Simulation summary

| Crystal | Symmetry | Case | Functional | Work function [eV] |
|---|---|---|---|---|
| Sr6MgAg | - | (100) film, about 9 Å thick ({110} on the underlying tetragonal axes), with In for the outermost Mg | DFT (PBEsol) | 2.77 |
| GaSe$_{2}$Y$_{3}$ (010) | Immm, orthorhombic | slab thickness = 8.6 Å | r2SCAN meta-GGA | 3.31 |
| AlSe$_{2}$Y$_{3}$ | - | (001)-cut slab, about 13 Å thick, orientation given in the ordered crystal's axes, with scandium in place of the outermost yttrium | HSE06 hybrid DFT | 3.14 |
| Au$_{3}$Cu$_{2}$Ge (110) | P4/mmm, tetragonal | slab thickness = 8.8 Å | r2SCAN+SOC | 4.95 |